Calculated properties

At the HSE06-D3(BJ)//r²SCAN+rVV10 with a ωB97M-V cluster correction level, the etch step (*N)2(*NH)ZrF + HF(g) + H2O(g) → (*N)2ZrF2···*NH2 + H2O(g) (HF adding across the Zr-N back bond (to *NH), with H2O as the proton's relay; Zr in place of the reacting Si atom; the site also has a dative bond to *NH) on β-Si3N4(0001) with 6.0 NH2 and 6.0 NH per nm² (1.50 nm² cell) (remark: not checked against measurements; a proton is already shared or passed in the adsorbed state) shows an energy change on co-adsorbing the two unreacted molecules (negative means bound) of -1.20 eV. According to HSE06-D3(BJ)//r²SCAN+rVV10 with a CCSD(T) cluster correction, the reaction O-H* + BCl3 + NH3 → O-BCl2* + NH3·HCl (first ligand exchange) on α-cristobalite SiO₂(101) with a single-silanol density of 4.9 nm⁻² (1.63 nm² cell) (remark: not checked against measurements) has an energy of co-adsorbing both molecules before reaction, negative if bound of -1.39 eV and a ΔE (separated reactants → adsorbed products, before desorption) of -2.20 eV.